We ran RPBE-D3//r2SCAN+rVV10 on GaEt3 adsorbed on β-Si3N4(0001) with 6.0 OH and 6.0 NH per nm² (molecular adsorption, coverage 0.67 nm⁻²) (remark: not checked against measurements; the surface is metastable, as it has a lower form) and found that its adsorption energy E_ads (negative = exothermic) is -0.72 eV. We ran ωB97M-V//r2SCAN+rVV10 on bis(ethylcyclopentadienyl)ruthenium adsorbed on SiOCH model surface of methylated a-SiO2 (2.8 Si-CH3/nm², 1.4 OH/nm²) (slab cell with a surface area of 1.45 nm²) (remark: not checked against measurements; one patch of a glass that a learned potential made; the slab may have a lower form) and found that its energy of molecular adsorption, with negative values meaning bound is -0.90 eV. When N on C's site next to interstitial N in 4H-SiC in P63mc (4H polytype, charge +1, spin 1/2, on the quasi-cubic site of C, about Cs symmetry) is calculated with PBEsol on HSE06 geometries, the total net spin on carbon atoms is 0.76 electrons, the total net spin on nitrogen atoms is 0.09 electrons and the total net spin on silicon atoms is 0.15 electrons. When an O atom (bonded to 2 In and 1 Ga; 2.40 Å from the defect) at interstitial H (charge +1; as a hydroxyl; nearest metals Zn at 2.5 Å, In at 2.7 Å, Ga at 2.8 Å, Ga at 3.0 Å and In at 3.1 Å) in amorphous mixed oxide of indium, gallium and zinc in the atomic proportions 3:1:2 is calculated with LAK on r2SCAN geometries (remark: such values missed their lab check; a learned potential made the glass; the structure isn't a minimum in HSE06), the ¹⁷O quadrupole coupling constant (C_Q) is 3.36 MHz. When a Se-on-O substitution in monoclinic zirconia in P2_1/c (4e Wyckoff site, 3 Zr + 1 O neighbours, mean distance 2.21 Å, chemical potentials set to the elemental phases) is calculated with DFT-HSE06 (remark: not checked against measurements), the defect formation energy with EF halfway between the VBM and CBM is 6.18 eV, the thermodynamically stable charge state at EF = E_VBM + Eg/2 is 0.00 e, the E_f(q = +4, EF = E_VBM) is -2.20 eV, the E_f(q = +2, EF = E_VBM) is 1.35 eV and the E_f(q = 0, EF = E_VBM) is 6.18 eV. We ran LAK on r2SCAN geometries on an O atom (bonded to 1 In and 3 Zn; 3.02 Å from the defect) at an O vacancy (charge 0; the missing O was bonded to 2 In and 2 Zn; nearest metals In at 1.8 Å, In at 2.2 Å, Zn at 2.4 Å, Zn at 3.0 Å and Zn at 3.4 Å) in amorphous mixed oxide of indium, gallium and zinc in the atomic proportions 1:1:4 (remark: such values missed their lab check; a learned potential made the glass; it may ionize in a larger cell) and found that its ¹⁷O quadrupole coupling constant (C_Q) is 2.37 MHz. We ran PBE0-D3(BJ) on r2SCAN+rVV10 geometries on one H2 molecule in Ta2O5 in the amorphous state (site of lowest insertion energy in one supercell, nearest atom of the unperturbed glass 2.66 Å from its center, tightest contact H–O 2.41 Å) (remark: not checked against measurements; a learned potential made the glass) and found that its energy of solution from the gas phase (negative if energetically favourable) is -0.17 eV. We ran r2SCAN-D4/SMD//B3LYP-D4 on the aqueous cleavage of the Si-N bond of SiF3-N(SiH3)2 (a cluster model of silicon nitride) by acid hydrolysis with H3O⁺ (3 further explicit waters, etchant at 1 mol/L, associative path) (remark: this method missed its lab check; ωB97M-V's Si-N barriers are far below those from measured etch rates) and found that its overall free-energy barrier ΔG‡ (25 °C, largest climb from the reactants or any earlier minimum) is 58.8 kJ mol⁻¹ and its log10 of the pseudo-first-order Eyring rate constant per bond in s⁻¹ at 25 °C and 1 mol/L etchant is 2.5. When an O atom (bonded to 1 In and 3 Zn; to 1 In, 1 Ga and 2 Zn without the defect; 2.63 Å from the defect) at an O vacancy holding one H (charge -1; as H on metal; the missing O was bonded to 1 In, 1 Ga and 2 Zn; nearest metals Zn at 2.0 Å, Ga at 2.0 Å, In at 2.1 Å, Zn at 2.3 Å and Zn at 3.4 Å) in amorphous In-Ga-Zn oxide (In:Ga:Zn = 1:1:2) is calculated with LAK on r2SCAN geometries (remark: such values missed their lab check; a learned potential made the glass; it may ionize in a larger cell; metals trap two of the electrons, and in HSE06 such forms are almost never as stable as charge +1), the ¹⁷O quadrupole coupling constant (C_Q) is -1.50 MHz. We ran detailed balance with unit sticking on rev-vdW-DF2 on Al(C2H5)2Cl adsorbed on Al/Co-terminated CoAl(110) (remark: this method missed its lab check on binding energies) and found that its log10(k_des/s⁻¹) at 200 °C is -0.5, its log10(k_des/s⁻¹) at 300 °C is 2.7 and its log10(k_des/s⁻¹) at 400 °C is 5.0. We ran rev-vdW-DF2 on Ru(tmm)(CO)3 adsorbed on Ru(0001) precovered with 10.1 H per nm² (1.59 nm² cell, tmm: trimethylenemethane) (remark: an adsorbed state may be short-lived; the search may have missed a lower arrangement of the layer) and found that its Bader net charge Q_ads is -0.60 e, its adsorption-induced work function change is -0.25 eV and its highest-frequency harmonic mode of the adsorbate is 3117 cm^-1. When the aqueous cleavage of the Si-N bond of Si(NH2)3-NHSiH3 (a cluster model of silicon nitride) by water (3 further explicit waters, in pure water, associative path) is calculated with B3LYP-D4/C-PCM (remark: this method missed its lab check; ωB97M-V's Si-N barriers are far below those from measured etch rates), the ΔG(lower → upper point) at T = 25 °C using the barrier-determining pair from ωB97M-V is 72.5 kJ mol⁻¹. We ran LAK on r2SCAN geometries on an O atom (bonded to 2 In and 1 Ga; 3.38 Å from the defect) at interstitial H (charge -1; as a hydroxyl; nearest metals In at 2.6 Å, In at 2.6 Å, In at 2.7 Å, Ga at 2.8 Å and Ga at 2.9 Å) in amorphous In-Ga-O with In:Ga = 3:1 (remark: such values missed their lab check; a learned potential made the glass; it may ionize in a larger cell; metals trap two of the electrons, and in HSE06 such forms are almost never as stable as charge +1) and found that its ¹⁷O quadrupole coupling constant (C_Q) is 5.67 MHz. When NiCp adsorbed on Al/Ni-terminated NiAl(110) precovered with 2.4 Ni(Cp) per nm² (lateral cell area: 1.64 nm²) is calculated with rev-vdW-DF2 (remark: this method missed its lab check on clean surfaces), the formation energy relative to Ni(s), CH4(g) and H2(g) is 5.67 eV. We ran optB88-vdW//rev-vdW-DF2 on SiClF3(ads) on CoSi(100) with Co/Si termination (remark: the same calculation in rev-vdW-DF2 missed its lab check on binding energies) and found that its Gibbs adsorption energy within the harmonic approximation at 200 °C and 10 Pa is 0.71 eV, its Gibbs adsorption energy within the harmonic approximation at 300 °C and 10 Pa is 0.95 eV and its Gibbs adsorption energy within the harmonic approximation at 400 °C and 10 Pa is 1.18 eV. We ran rev-vdW-DF2 on a van der Waals stack of 6 WS2 monolayers arranged as AbA/BcB/AbA/BcB/AbA/BcB (stacking listed bottom to top, anions in uppercase) (remark: not checked against measurements) and found that its calculated energy gap is 1.06 eV.